DFT results

- PbSnO2 [Imma]: r²SCAN+rVV10 mass per unit volume 7.97 g cm⁻³, signed distance to the hull of all other phases (positive above) 97 meV/atom, cohesive energy Ec 4.43 eV/atom
- Sc3Cu3Sb4 [I-43d]: r²SCAN mass per unit volume 6.75 g cm⁻³, signed distance to the hull of all other phases (positive above) 50 meV/atom, cohesive energy Ec 4.02 eV/atom
- ZrNbBe4 [F-43m]: r²SCAN mass per unit volume 4.90 g cm⁻³, signed distance to the hull of all other phases (positive above) 82 meV/atom, cohesive energy Ec 4.70 eV/atom, DOS(EF) 0.33 per eV per atom
- ReMn [Pm-3m, No. 221]: r²SCAN mass per unit volume 14.71 g cm⁻³, signed distance to the hull of all other phases (positive above) 80 meV/atom, cohesive energy Ec 5.31 eV/atom, DOS(EF) 0.69 per eV per atom
- SrMn₂Sb₂ [I4/mmm, No. 139]: r²SCAN+rVV10 mass per unit volume 5.63 g cm⁻³, signed distance to the hull of all other phases (positive above) 10 meV/atom, cohesive energy Ec 3.54 eV/atom
- BaMoF5 [C2/c]: GGA-PBEsol mass per unit volume 4.11 g cm⁻³
- Ni₂BeBi [P4/nmm, No. 129]: r²SCAN+rVV10 mass per unit volume 9.33 g cm⁻³, signed distance to the hull of all other phases (positive above) 66 meV/atom, cohesive energy Ec 4.23 eV/atom, DOS(EF) 0.41 per eV per atom
- Bi₃O₄I [P4/mmm, No. 123]: r²SCAN+rVV10 mass per unit volume 8.97 g cm⁻³, signed distance to the hull of all other phases (positive above) 8 meV/atom, cohesive energy Ec 3.84 eV/atom
- ZnMnO₂ [P3m1, No. 156]: r²SCAN+U mass per unit volume 5.04 g cm⁻³
- Fe₂OCl₄ [P-1, No. 2]: r²SCAN+U mass per unit volume 2.43 g cm⁻³, signed distance to the hull of all other phases (positive above) 68 meV/atom
- Cs3BP2 [C2/c]: GGA-PBE mass per unit volume 3.43 g cm⁻³, signed distance to the hull of all other phases (positive above) -106 meV/atom, cohesive energy Ec 2.98 eV/atom [observed: Cs3BP2 (phase not stated): density = 3.548 g/cm³ (single crystal, calculated from X-ray cell)]
- Mg₂ZrBr₆ [P3m1, No. 156]: rev-vdW-DF2 mass per unit volume 4.42 g cm⁻³, signed distance to the hull of all other phases (positive above) 27 meV/atom
- thallium cadmium chloride [Pnma, No. 62]: r²SCAN+rVV10 mass per unit volume 5.46 g cm⁻³, signed distance to the hull of all other phases (positive above) -30 meV/atom, cohesive energy Ec 2.90 eV/atom [observed: TlCdCl3 (phase not stated): density = 5.31 g/cm³]
- RuP₂O₇ [P2₁, No. 4]: r²SCAN mass per unit volume 3.58 g cm⁻³, cohesive energy Ec 5.22 eV/atom
- ScZrN₂ [P4/mmm, No. 123]: r²SCAN mass per unit volume 5.83 g cm⁻³, cohesive energy Ec 6.93 eV/atom, DOS(EF) 0.213 per eV per atom
- AgCoF3 [Imma]: r²SCAN mass per unit volume 5.98 g cm⁻³, signed distance to the hull of all other phases (positive above) 11 meV/atom, cohesive energy Ec 3.86 eV/atom
- La₂CdIrO₆ [P2₁/c, No. 14]: GGA-PBE mass per unit volume 8.08 g cm⁻³, signed distance to the hull of all other phases (positive above) 29 meV/atom, cohesive energy Ec 5.66 eV/atom, DOS(EF) 0.61 per eV per atom
- VTcOF₅ [P2/c, No. 13]: r²SCAN+U mass per unit volume 4.17 g cm⁻³
- BaAgP [P6₃/mmc, No. 194]: r²SCAN+rVV10 mass per unit volume 5.95 g cm⁻³, signed distance to the hull of all other phases (positive above) -62 meV/atom, cohesive energy Ec 3.87 eV/atom
- Ag₂MnO₂ [C2/m, No. 12]: r²SCAN+rVV10 mass per unit volume 7.75 g cm⁻³, signed distance to the hull of all other phases (positive above) 64 meV/atom, cohesive energy Ec 4.28 eV/atom, DOS(EF) 0.33 per eV per atom
- NaFeO₃ [R-3, No. 148]: GGA-PBEsol mass per unit volume 3.86 g cm⁻³
- SbBO₃ [R3c, No. 161]: rev-vdW-DF2 mass per unit volume 4.48 g cm⁻³, signed distance to the hull of all other phases (positive above) 62 meV/atom
- Si₂O(BO₃)₂ [P-3, No. 147]: r²SCAN mass per unit volume 2.28 g cm⁻³, signed distance to the hull of all other phases (positive above) 34 meV/atom, cohesive energy Ec 6.55 eV/atom
- MnCrO3 [R3]: r²SCAN+U mass per unit volume 5.18 g cm⁻³
- Ti₅PtBi₂ [I4/mcm, No. 140]: GGA-PBE mass per unit volume 9.30 g cm⁻³, signed distance to the hull of all other phases (positive above) 66 meV/atom, cohesive energy Ec 4.98 eV/atom, DOS(EF) 1.51 per eV per atom
- potassium strontium vanadate [Pnma, No. 62]: r²SCAN mass per unit volume 3.72 g cm⁻³, signed distance to the hull of all other phases (positive above) -41 meV/atom, cohesive energy Ec 5.55 eV/atom
- ZnC₂O₄Cl₂ [P-1, No. 2]: r²SCAN+D4 mass per unit volume 2.23 g cm⁻³, signed distance to the hull of all other phases (positive above) 68 meV/atom
- iron silicon sulfide [Fd-3m, No. 227]: GGA-PBE mass per unit volume 4.13 g cm⁻³, signed distance to the hull of all other phases (positive above) 239 meV/atom, cohesive energy Ec 4.15 eV/atom, DOS(EF) 0.27 per eV per atom
- silver copper sulfide [Pnma, No. 62]: r²SCAN mass per unit volume 6.33 g cm⁻³, signed distance to the hull of all other phases (positive above) 17 meV/atom, cohesive energy Ec 3.42 eV/atom [observed: AgCuS (stromeyerite, Cmcm): density = 6.26 g/cm³ (from X-ray cell)]
- Y₂Co₃ [Immm, No. 71]: GGA-PBE mass per unit volume 6.66 g cm⁻³, signed distance to the hull of all other phases (positive above) 13 meV/atom, cohesive energy Ec 4.87 eV/atom, DOS(EF) 0.95 per eV per atom
- CaIrBe [Imma, No. 74]: r²SCAN mass per unit volume 8.37 g cm⁻³, cohesive energy Ec 4.66 eV/atom, DOS(EF) 0.51 per eV per atom
- GdMgPt [P-62m]: GGA-PBE mass per unit volume 9.50 g cm⁻³, signed distance to the hull of all other phases (positive above) -80 meV/atom, cohesive energy Ec 4.51 eV/atom, DOS(EF) 0.96 per eV per atom